{"formula": "PtTe6", "sg": "R-3", "case": "(21-31)-oriented surface", "xc": "r2SCAN+rVV10", "workfunction [eV]": 4.7}